{"formula": "Cs3SbO3", "sg": "P2_13", "case": "at 300 K", "xc": "r²SCAN+rVV10", "frequency below which heat is carried (50%) [cm-1]": 20, "frequency below which heat is carried (90%) [cm-1]": 47}
{"formula": "cubic perovskite SrMnO3", "case": "at 300 K", "xc": "r²SCAN+U", "frequency below which heat is carried (50%) [cm-1]": 147, "frequency below which heat is carried (90%) [cm-1]": 364}
{"formula": "NaFeO2", "sg": "Pna21", "case": "at 600 K", "xc": "r²SCAN+U", "frequency below which heat is carried (50%) [cm-1]": 63, "frequency below which heat is carried (90%) [cm-1]": 180}
{"formula": "Pb2Ge(SeO3)4", "sg": "P2_1/c", "case": "at 600 K", "xc": "DFT (r2SCAN)", "frequency below which heat is carried (50%) [cm-1]": 30, "frequency below which heat is carried (90%) [cm-1]": 198}
{"formula": "IrP3O9", "sg": "P-1", "case": "at 600 K", "xc": "DFT (r2SCAN)", "frequency below which heat is carried (50%) [cm-1]": 50, "frequency below which heat is carried (90%) [cm-1]": 290}
{"formula": "Cr2VS4", "sg": "C2/m", "case": "at 600 K", "xc": "DFT (r2SCAN)", "frequency below which heat is carried (50%) [cm-1]": 80, "frequency below which heat is carried (90%) [cm-1]": 165}
{"formula": "ZnGa2SiAs4", "sg": "I-42m", "case": "at 300 K", "xc": "DFT (r2SCAN)", "frequency below which heat is carried (50%) [cm-1]": 52, "frequency below which heat is carried (90%) [cm-1]": 108}
{"formula": "CsCrP2O7", "sg": "P2_1/c", "case": "at 600 K", "xc": "r²SCAN+U", "frequency below which heat is carried (50%) [cm-1]": 73, "frequency below which heat is carried (90%) [cm-1]": 477}
{"formula": "γ-Co2SiO4", "case": "at 300 K", "xc": "r²SCAN+U", "frequency below which heat is carried (50%) [cm-1]": 95, "frequency below which heat is carried (90%) [cm-1]": 212}
{"formula": "SrCa5O6", "sg": "C2/m", "case": "at 300 K", "xc": "DFT (r2SCAN)", "frequency below which heat is carried (50%) [cm-1]": 79, "frequency below which heat is carried (90%) [cm-1]": 230}
{"formula": "pyrochlore Tl2Mn2O7", "case": "at 600 K", "xc": "r²SCAN+U", "frequency below which heat is carried (50%) [cm-1]": 60, "frequency below which heat is carried (90%) [cm-1]": 456}
{"formula": "RbRa2Ni2F9", "sg": "R3m", "case": "at 300 K", "xc": "r²SCAN+U", "frequency below which heat is carried (50%) [cm-1]": 36, "frequency below which heat is carried (90%) [cm-1]": 155}